DFT results

Formula, Case, Method, Remark, Result
melt-quenched amorphous InGaZnO4 (quench rate 3 K/ps), "Zn atom (neighbours O at 2.05, 2.07, 2.15, 2.20 and 2.46 Å; nearest metal Ga at 2.77 Å; 3.36 Å from the defect) at an O vacancy holding one H (charge 0; as H on metal; the missing O was bonded to 2 In and 1 Ga; nearest metals Ga at 1.7 Å, In at 2.0 Å, In at 2.4 Å, Ga at 3.3 Å and Zn at 3.4 Å)", HSE06 on r²SCAN geometries, a learned potential made the glass; it may ionize in a larger cell; this form is never the stable one in HSE06, s-orbital spin population in the atom's PAW sphere 0.038 electrons; p-electron spin moment of the atom within its PAW sphere 0.029 electrons; d spin density integrated over the atom's PAW sphere 0.015 electrons
amorphous In-Ga-Zn oxide (In:Ga:Zn = 3:1:1), "O atom (neighbours Ga at 1.85 Å (which has 3 O), Ga at 1.89 Å (4 O), In at 2.24 Å (4 O); 2.6 Å from the defect) at an O vacancy with one H 3.0 Å away (charge 0; as H on metal; the missing O was bonded to 2 In, 1 Ga and 1 Zn; the metals nearest to the vacant site are In at 2.0 Å, In at 2.1 Å, In at 2.5 Å, Zn at 2.6 Å and Ga at 3.2 Å)", LAK on r²SCAN geometries, a learned potential made the glass; this form is never the stable one in HSE06, s-orbital spin population in the atom's PAW sphere 0.006 electrons; p-electron spin moment of the atom within its PAW sphere 0.047 electrons
a-InGaZnO (In:Ga:Zn = 2:3:1), "Zn atom (neighbours O at 1.92, 1.99, 2.05 and 2.45 Å; H at 1.72 Å; nearest metal Ga at 2.99 Å; 1.72 Å from the defect) at an O vacancy holding one H (charge 0; as H on metal; the missing O was bonded to 2 In, 1 Ga and 1 Zn; nearest metals In at 2.0 Å, Zn at 2.2 Å, Ga at 2.4 Å, In at 2.9 Å and Ga at 3.5 Å)", LAK on r²SCAN geometries, a learned potential made the glass; it may ionize in a larger cell; this form is never the stable one in HSE06, s-orbital spin population in the atom's PAW sphere 0.003 electrons; p-electron spin moment of the atom within its PAW sphere 0.005 electrons; d spin density integrated over the atom's PAW sphere 0.006 electrons
amorphous In-Zn-O with In:Zn = 5:1, "In atom (neighbours O at 2.01, 2.03, 2.24 and 2.43 Å; nearest metal In at 2.99 Å; 3.12 Å from the defect) with the most spin in its sphere at an O vacancy holding one H (charge 0; as H on metal; the missing O was bonded to 3 In; nearest metals In at 2.1 Å, In at 2.1 Å, In at 2.2 Å, In at 3.1 Å and Zn at 3.5 Å)", LAK on r²SCAN geometries, a learned potential made the glass; the structure isn't a minimum in HSE06; it may ionize in a larger cell; this form is never the stable one in HSE06, s-orbital spin population in the atom's PAW sphere 0.098 electrons; p-electron spin moment of the atom within its PAW sphere 0.096 electrons; d spin density integrated over the atom's PAW sphere 0.000 electrons
a-InGaZnO (In:Ga:Zn = 1:3:2), "O atom (neighbours Ga at 1.79 Å (which has 4 O), Zn at 1.93 Å (5 O), In at 2.02 Å (4 O); 2.49 Å from the defect) at an O vacancy with one H 2.4 Å away (charge 0; as H on metal; the missing O was bonded to 2 In, 1 Ga and 1 Zn; the metals nearest to the vacant site are In at 2.0 Å, In at 2.1 Å, Ga at 2.2 Å, Zn at 2.5 Å and Zn at 3.6 Å)", HSE06 on r²SCAN geometries, a learned potential made the glass; this form is never the stable one in HSE06, s-orbital spin population in the atom's PAW sphere 0.004 electrons; p-electron spin moment of the atom within its PAW sphere 0.050 electrons
a-InGaZnO (In:Ga:Zn = 1:3:6), "H atom (neighbours Zn at 1.56 Å (which has 3 O), Zn at 1.75 Å (2 O); nearest O at 2.81 and 2.85 Å) at an O vacancy holding one H (charge 0; as H on metal; the missing O was bonded to 1 Ga and 3 Zn; nearest metals Zn at 1.5 Å, Zn at 1.9 Å, Zn at 2.3 Å, Ga at 2.5 Å and In at 3.6 Å)", HSE06 on r²SCAN geometries, a learned potential made the glass; it may ionize in a larger cell; this form is never the stable one in HSE06, s-orbital spin population in the atom's PAW sphere 0.014 electrons
a-InGaZnO (In:Ga:Zn = 1:4:1), "Ga atom (neighbours O at 1.86, 1.86, 1.88 and 1.90 Å; nearest metal Ga at 2.90 Å; 3.8 Å from the defect) at an O vacancy (charge +1; the missing O was bonded to 2 Ga and 1 Zn; nearest metals Ga at 1.7 Å, Zn at 1.7 Å, Ga at 2.9 Å, Ga at 3.1 Å and Ga at 3.3 Å)", r²SCAN, a learned potential made the glass; this form is never the stable one in HSE06, s-orbital spin population in the atom's PAW sphere 0.003 electrons; p-electron spin moment of the atom within its PAW sphere 0.001 electrons; d spin density integrated over the atom's PAW sphere 0.001 electrons
a-InGaZnO (In:Ga:Zn = 1:1:4), "O atom (neighbours Ga at 1.87 Å (which has 3 O), Zn at 1.95 Å (4 O), Zn at 1.95 Å (4 O); 3.22 Å from the defect) at an O vacancy with one H 2.5 Å away (charge 0; as H on metal; the missing O was bonded to 1 In, 1 Ga and 2 Zn; the metals nearest to the vacant site are Ga at 1.8 Å, Zn at 2.1 Å, In at 2.4 Å, Zn at 2.5 Å and Ga at 3.3 Å)", r²SCAN, a learned potential made the glass; this form is never the stable one in HSE06, s-orbital spin population in the atom's PAW sphere 0.006 electrons; p-electron spin moment of the atom within its PAW sphere 0.067 electrons